First-principles data

When CH$_{3}$C(C)CH* → CH$_{3}$CC* + CH* on Ni(111) is calculated with harmonic transition-state theory on rev-vdW-DF2 (remark: this method missed its lab check on barriers), the log10 of the forward rate constant in s⁻¹ at 200 °C is 3.4, the log10 of the forward rate constant in s⁻¹ at 300 °C is 5.1, the log10 of the forward rate constant in s⁻¹ at 400 °C is 6.3 and the log10 of the reverse rate coefficient in s⁻¹ per surface site at 300 °C, for unit coverages of the reacting species is 4.3. We ran harmonic transition-state theory on RPBE//rev-vdW-DF2 on the reaction MoOCl4* + SiH3* → MoOCl3* + SiH3Cl* on Mo/Si-terminated tetragonal MoSi2(110) (remark: the barrier may be too low, as DFT didn't follow the whole path) and found that its log10 of the forward rate coefficient in s⁻¹ per surface site at 200 °C, for unit coverages of the reactants is 9.1, its log10 of the forward rate coefficient in s⁻¹ per surface site at 300 °C, for unit coverages of the reactants is 9.7, its log10 of the forward rate coefficient in s⁻¹ per surface site at 400 °C, for unit coverages of the reactants is 10.2 and its log10 of the reverse rate coefficient in s⁻¹ per surface site at 300 °C, for unit coverages of the reacting species is 5.2. We ran harmonic transition-state theory on RPBE//rev-vdW-DF2 on cyclo[C(C(C)(CH$_{3}$))CHCHC(CH$_{2}$)CHCH]* + O* → cyclo[C(C(C)(CH$_{3}$))CHCHC(CH)CHCH]* + OH* on Ru(10$\bar{1}$1) and found that its log10 of the forward rate coefficient in s⁻¹ per surface site at 200 °C, for unit coverages of the reactants is -0.7, its log10 of the forward rate coefficient in s⁻¹ per surface site at 300 °C, for unit coverages of the reactants is 1.7, its log10 of the forward rate coefficient in s⁻¹ per surface site at 400 °C, for unit coverages of the reactants is 3.4 and its log10 of the reverse rate coefficient in s⁻¹ per surface site at 300 °C, for unit coverages of the reacting species is 7.0. We ran harmonic transition-state theory on RPBE//rev-vdW-DF2 on the reaction Mo((CH3)3CNH2)((CH3)3CN)N* → Mo((CH3)3CN)N* + (CH3)3CNH2* on Mo/N-terminated β-Mo2N(001) and found that its log10 of the forward rate constant in s⁻¹ at 200 °C is 3.7, its log10 of the forward rate constant in s⁻¹ at 300 °C is 5.5 and its log10 of the forward rate constant in s⁻¹ at 400 °C is 6.7. We ran harmonic transition-state theory on rev-vdW-DF2 on the reaction RhCp(CO)* → Rh(CO)* + (Cp)* on Rh(211) (remark: this method missed its lab check on barriers; the saddle has no imaginary mode on a rigid slab) and found that its log10 of the forward rate constant in s⁻¹ at 200 °C is 9.8, its log10 of the forward rate constant in s⁻¹ at 300 °C is 10.3, its log10 of the forward rate constant in s⁻¹ at 400 °C is 10.7 and its log10 of the reverse rate coefficient in s⁻¹ per surface site at 300 °C, for unit coverages of the reacting species is 10.1. We ran harmonic transition-state theory on r2SCAN+rVV10//rev-vdW-DF2 on the surface reaction cyclo[CH(SiI)CHCHCHCH]* → cyclo[CH(Si)CHCHCHCH]* + I* on a CsCl-type RuSi(110) surface terminated by both Ru and Si (remark: the same calculation in rev-vdW-DF2 missed its lab check on barriers; close to its periodic image, so may depend on the cell's size; the barrier may be far too high, as the path may not begin at the reactant's lowest pose; DFT didn't follow the whole path) and found that its log10 of the forward rate constant in s⁻¹ at 200 °C is 7.4, its log10 of the forward rate constant in s⁻¹ at 300 °C is 8.3, its log10 of the forward rate constant in s⁻¹ at 400 °C is 8.9 and its log10 of the reverse rate coefficient in s⁻¹ per surface site at 300 °C, for unit coverages of the reacting species is 8.9. We ran harmonic transition-state theory on rev-vdW-DF2 on the reaction SiHCH2CHCH2* → SiCH2CHCH2* + H* on Ni-terminated δ-Ni2Si(100) (axes b < a < c) (remark: this method missed its lab check on barriers) and found that its log10 of the forward rate constant in s⁻¹ at 200 °C is 10.9, its log10 of the forward rate constant in s⁻¹ at 300 °C is 11.5, its log10 of the forward rate constant in s⁻¹ at 400 °C is 11.8 and its log10 of the reverse rate coefficient in s⁻¹ per surface site at 300 °C, for unit coverages of the reacting species is 10.3. We ran harmonic transition-state theory on r2SCAN+rVV10//rev-vdW-DF2 on the reaction iPr-dad* → 2 CH3CH(CH3)NCH* on Ni/Si-terminated NiSi(111) (iPr-dad: 1,4-diisopropyl-1,4-diazabutadiene) (remark: the same calculation in rev-vdW-DF2 missed its lab check on barriers; the surface itself rearranges; the barrier may be too low, as DFT didn't follow the whole path) and found that its log10 of the forward rate constant in s⁻¹ at 200 °C is 5.7, its log10 of the forward rate constant in s⁻¹ at 300 °C is 7.1 and its log10 of the forward rate constant in s⁻¹ at 400 °C is 8.2.